DFT results

Task: estimate the vdW-DF3-opt1 result for Sb2H8IBr in P4mm.
Answer: energy relative to the composition-weighted average of SbH4Br and SbH4I in their P4/nmm forms 5.170 meV atom⁻¹